Calculated properties

The (010) surface of Ca2Pd2Ga in C2/c (11.3 Å film) was studied in r²SCAN, where its mean distance to the nearest neighbour equals 2.685 Å, its distance between the film's outermost nuclei equals 10.03 Å and its shortest distance between two atoms equals 2.464 Å.
a Sn$_2$Pt(010) slab in P2$_1$/c (6.6 Å thick) was studied in HISS, where its work function equals 4.36 eV.
Within r²SCAN, a neutral O vacancy (V$_{O}$) (next to 2 Nb) in Nb$_2$Ba$_3$LiO$_9$ in P-3m1 (45-site supercell) is found to have a mean outward shift of the defect site's first shell of neighbours of 0.192 Å and a largest shift of a host atom of 0.504 Å.
V$_2$La$_3$N$_6$ in I4/mmm was studied in HSE06, where its density of states within about 0.4 eV of the Fermi level equals 0.158 states/eV per atom.
An isolated sheet of InSb$_5$Se$_4$Te$_5$ in Cm (2-layer slab) was studied in LDA, where its hole mass (harmonic mean over directions) equals 0.368 m_e.
a KAsF$_6$(010) slab in C2/m (3.8 Å thick) was studied in HSE06, where its theoretical smallest direct gap equals 8.629 eV.
Within rVV10, ZnIr$_3$V$_2$ in P4/mmm is found to have a density of states within about 0.2 eV of the Fermi level of 0.895 states/eV per atom.
Within HSE06, AlNiLa$_3$S$_7$ in P6$_3$ (remark: not the ground state) is found to have a theoretical widest gap near the Fermi level of 2.679 eV, a theoretical gap between filled and empty levels of 2.679 eV and a largest spin moment on one atom of 1.558 μB.